| crystal | case | method | remark | substitutional chromium energy relative to the most stable chromium state there [eV] | relative energy of the substitutional Cr–vacancy pair on Cu sites, referenced to the most stable Cr state there [eV] | relative energy of the Cr interstitial or interstitialcy, referenced to the most stable Cr state there [eV] |
|---|---|---|---|---|---|---|
| Cr diffusion along the coincidence interface of Cu(111) with β-Si3N4(0001) | matched at 9:1 surface cells, rotated by 0°, Si3N4 strained by -0.3% and -0.3% | RPBE | the same calculation in r2SCAN missed its lab check; an idealized interface | 0.00 | 0.51 | 0.27 |